Simulation summary

Compound  Symmetry  System  Theory  Remark  Result
InAl7N8  Cm  Ce on In's site, an ordered alloy  HSE06  -  distance from the Ce atom to its nearest neighbour, N (charge +1) 2.13 Å; displacement of the Ce atom from the lattice site (charge +1) 0.05 Å; distance from the Ce atom to its nearest neighbour, N (charge 0) 2.21 Å; displacement of the Ce atom from the lattice site (charge 0) 0.02 Å
the reaction HCHO* → CH2* + O* on Ir(111) precovered with 1.9 hfac per nm²  -  1.61 nm² cell, hfac: hexafluoroacetylacetonate  optB88-vdW//rev-vdW-DF2  the same calculation in rev-vdW-DF2 missed its lab check on clean surfaces' barriers; any barrier to entering the layer is left out  energy of the transition state relative to the gas-phase reactant 0.16 eV
Al2O3 layer on the 4H-SiC(0001) surface  -  O atom (bonded to 4 Al at 1.81 to 2.13 Å; 2.3 Å from the defect's centre; 5.0 Å into the amorphous Al2O3 from the interface at the Si face (0001) of 4H-SiC) at an O vacancy (charge 0; 5.3 Å into the amorphous Al2O3 from the interface at the C face (000-1) of 4H-SiC) in a stack  PBEsol ΔSCF on HSE06 geometries  atoms' shifts narrowly missed their lab check; one small model of the interface  final-state (screening) part of the O 1s shift (relative to the mean line inside the amorphous Al2O3 without the defect) -0.23 eV
orthorhombic AlCu3  Pmmn, orthorhombic  freestanding 0.63 nm (100) film, 3-layer slab, cell setting with a shorter than b  PBEsol on rescaled r2SCAN geometries  this method missed its lab check on elements' work functions  work function 4.82 eV
amorphous indium gallium oxide with an atomic In:Ga ratio of 2:1  -  O atom (bonded to 3 In at 2.08 to 2.19 Å), sample 8, generated by quenching, no defect introduced  r2SCAN  such values missed their lab check; a learned potential made the glass  quadrupole coupling C_Q of ¹⁷O 2.50 MHz; field-gradient asymmetry η 0.69
1.56 at.% Be-substituted Ge (Fd-3m, impurity density 6.8×10²⁰ cm⁻³)  -  periodic dopants in the neutral charge state, undoped r2SCAN lattice vectors, spin-orbit effects omitted, bottom of the conduction band taken at L  r2SCAN  not checked against measurements  Fermi level below the valence band edge (undoped host with as many holes in rigid bands) 0.495 eV; density of states at the Fermi level (undoped host with as many holes in rigid bands) 4.8e+21 per eV per cm³
bare (-111) surface of monoclinic HfO2  -  reaction AlMe2Cl → AlMeCl* + Me* (dissociative adsorption), 1.31 nm² surface cell  transition-state theory on HSE06-D3(BJ)//r2SCAN+rVV10  r2SCAN+rVV10 missed its lab check on barriers; a higher saddle may lie on the way; other bonds change too  log10 of the rate constant of crossing the barrier in s⁻¹ (from the adsorbed state, 100 °C) 3.0; log10 of the rate constant of crossing the barrier in s⁻¹ (from the adsorbed state, 200 °C) 5.1; log10 of the rate constant of crossing the barrier in s⁻¹ (from the adsorbed state, 300 °C) 6.4; log10 of the rate constant of crossing the barrier in s⁻¹ (from the adsorbed state, 400 °C) 7.4
adsorbed CH4 on clean GaSb(110)  -  not dissociated, surface concentration 0.63E14 cm-2  r2SCAN+rVV10  -  net Bader charge on the adsorbate -0.03 e; vacuum level shift on adsorption -0.08 eV
amorphous Si2N2O with 1.7 NH2, 3.4 OH and 3.4 NH per nm²  -  C atom (bonded to O and 2 C, and to N of the surface) of intact adsorbed acetone, coverage 0.85 per nm²  r2SCAN on r2SCAN+rVV10 geometries  one small patch, and a learned potential made the glass; the surface is metastable, as it has a lower form  Bader charge of C (ground state) 0.84 e; Bader charge of C (with the core hole, counting its charge) -0.28 e; adsorbate's gain of Bader electrons with the core hole (which overstates the charge transfer) 0.63
amorphous gallium zinc oxide with an atomic Ga:Zn ratio of 2:1  -  O atom (of a hydroxyl; neighbours Ga at 1.92 Å (which has 4 O), Zn at 2.05 Å (3 O), Zn at 2.28 Å (5 O); H at 1.008 Å; 1.01 Å from the defect) at interstitial H (charge -1; as a hydroxyl; nearest metals Ga at 2.3 Å, Zn at 2.4 Å, Ga at 2.5 Å, Ga at 2.5 Å and Zn at 2.7 Å)  r2SCAN ΔSCF  a learned potential made the glass; metals trap two of the electrons; includes a lasting rearrangement of the glass; without the cell's charged background, about 0.2 eV higher per unit of positive charge  core-level O 1s binding-energy shift (relative to its element's mean in the defect-free film) 0.85 eV
Al_3 on clean TaC(100)  -  not reacted with the substrate  r2SCAN+rVV10  this method missed its lab check  energy of the heaped or upright form less the flat-lying form 1.19 eV
the aqueous cleavage of the Si-O bond of Si(OH)3-OH by OH⁻  -  4 further explicit waters, etchant at 1 mol/L, associative path  PBE0-D3(BJ)/SMD//B3LYP-D4  this method missed its lab check; the change with temperature is unreliable  log10 of the Eyring rate per bond in s⁻¹ (80 °C, 1 mol/L of etchant) 4.8